Simulation summary

Calculations on Mg substituting for Al at the Σ11 (113)[1-10] symmetric tilt grain boundary in L12 Al3Sc (one solute atom per 1.11 nm²) with DFT (r2SCAN) (remark: not checked against measurements) yield an effect of solute on work of separation, per solute atom, Rice-Wang (positive = cohesion-enhancing, negative = embrittling), ground-state solute site on either fracture surface of -0.49 eV, a Δ(2γ_int), solute at its most stable site on either fracture surface of -0.07 J m⁻² and a surface segregation energy from a substitutional site in bulk Al₃Sc, solute at its most stable site on either fracture surface (negative if bound) of -0.65 eV.